Compound, Space group, System, Theory, Remark, Result
Sr3NF3, "P21/m, No. 11", -, PBEsol+D3, -, volume 18.0 Å³ per atom
germanium ditelluride, "P-3m1, No. 164", -, hybrid DFT (HSE06), -, volume 27.0 Å³ per atom
RbLiHgTe2, "I-4m2, No. 119", -, DFT-PBEsol, -, electron effective mass 0.09 electron masses
ordered GaTe0.75Se0.25, "P3m1, No. 156", at a pressure of 6 GPa, PET-OMat-S+D3(BJ) (machine-learned potential), -, volume 24.9 Å³ per atom
Pb7Se4Te3, "R3m, No. 160", -, MACE-MPA-0 (machine-learned potential), -, lowest optical phonon at the zone centre (negative if imaginary) 19.86 cm⁻¹
BaAuPb3, I4mm, on the lattice of BaAuIn3, PET-OMat-S (machine-learned potential), without LO-TO splitting, highest zone-center phonon 150 cm⁻¹
BaAuH3, R3m, -, DFT-PBEsol, -, bulk modulus 31 GPa
Sn2HfSiO6, "R3, No. 146", -, SCAN, -, electron effective mass 0.97 electron masses
MgLaNO, "P4/mmm, No. 123", -, DFT-PBEsol, -, elastic constant C44 83.38 GPa; Poisson's ratio (Hill average) 0.263; longitudinal speed of sound in a polycrystal 6.444 km/s; transverse speed of sound in a polycrystal 3.657 km/s; elastic Debye temperature 490.1 K
SiAsH, "R3m, No. 160", -, DFT (LDA), -, volume 18.0 Å³ per atom
ZnHg2Te3, "I212121, No. 24", -, PBEsol+D3(BJ), doubtful: it includes the strain energy of another functional's geometry, energy of mixing from ZnTe and HgTe in the P6422 structure 9.165 meV/atom
Ca2AuGa3, "Cm, No. 8", -, DFT (r2SCAN), -, lowest optical phonon at the zone centre (negative if imaginary) 63.83 cm⁻¹